the aqueous oxidation of the Si-Si bond of SiH2(SiH3)-SiH3 (a cluster model of silicon) by HO2⁻, 3 further explicit waters, etchant at 1 mol/L, multistep oxidation
functional: ωB97M-V/SMD//B3LYP-D4
remark: this method missed its lab check
gas-phase electronic contribution to the activation free energy at 25 °C: -80.5 kJ mol⁻¹
continuum solvation contribution to the Gibbs energy of activation at 25 °C: 76.9 kJ mol⁻¹
contribution of the zero-point energy change to the free energy of activation at 25 °C: 3.9 kJ mol⁻¹
thermal enthalpy contribution to ΔG‡ at 25 °C: 1.5 kJ mol⁻¹
−TΔ‡S (25 °C): 47.0 kJ mol⁻¹

aqueous oxidation of the Si-Si bond of SiH-Si at a corner of a ten-atom cage cut from silicon and capped with H, as on a (111) face (a cluster model of silicon) by HO2⁻, multistep oxidation in 1 M etchant with 3 extra explicit solvent waters
functional: ωB97M-V/SMD//B3LYP-D4
remark: this method missed its lab check
gas-phase electronic contribution to the activation free energy at 25 °C: -113.8 kJ mol⁻¹
continuum solvation contribution to the Gibbs energy of activation at 25 °C: 100.0 kJ mol⁻¹
contribution of the zero-point energy change to the free energy of activation at 25 °C: 4.6 kJ mol⁻¹
thermal enthalpy contribution to ΔG‡ at 25 °C: 1.4 kJ mol⁻¹
−TΔ‡S (25 °C): 53.1 kJ mol⁻¹